r²SCAN+rVV10 gives WZ Zn0.67Mg0.33O(0001) between (0001)-oriented hafnium plates with no voltage across them (8-cation-plane film with zigzag chains of the minority cation, hcp Hf strained to the film lattice, single domain, counting planes from the interface P is directed away from) (remark: not checked against measurements; an interface reacted) a polar cation–anion offset (out of plane, cation plane no. 1) of 3.02 Å, a polar cation–anion offset (out of plane, cation plane no. 2) of 0.62 Å, a polar cation–anion offset (out of plane, cation plane no. 3) of 0.62 Å, a polar cation–anion offset (out of plane, cation plane no. 4) of 0.62 Å, a polar cation–anion offset (out of plane, cation plane no. 5) of 0.61 Å and a polar cation–anion offset (out of plane, cation plane no. 6) of 0.60 Å. r²SCAN+rVV10 predicts that a shorted capacitor of wurtzite Al0.67Sc0.33N (0001) between Al(111) electrodes (8 cation planes thick, ordered alloy with zigzag chains of the rarer cation, fcc Al strained to fit the film, abrupt single-domain model, polarized from bottom to top, with one N vacancy in the layer of cation plane 5 from the bottom, one per 55 Å², neutral cell, planes counted from the interface that the polarization points away from) (remark: not checked against measurements; an electrode reconstructed) has a polar cation–anion offset (out of plane, cation plane no. 1) of 0.44 Å, a polar cation–anion offset (out of plane, cation plane no. 2) of 0.45 Å, a polar cation–anion offset (out of plane, cation plane no. 3) of 0.45 Å, a polar cation–anion offset (out of plane, cation plane no. 4) of 0.45 Å, a polar cation–anion offset (out of plane, cation plane no. 5) of 0.50 Å and a polar cation–anion offset (out of plane, cation plane no. 6) of 0.55 Å.